First-principles data

| compound | symmetry | case | theory | G_H [GPa] | Hill-averaged Young's modulus [GPa] | second-order elastic constant C11 [GPa] | second-order elastic constant C12 [GPa] | second-order elastic constant C13 [GPa] | second-order elastic constant C33 [GPa] |
|---|---|---|---|---|---|---|---|---|---|
| Mn4WTi5 | No. 123 | P = 4 GPa | MACE-MPA-0 (machine-learned potential) | 53.43 | 146.5 | 284.5 | 140.2 | 136.5 | 303.6 |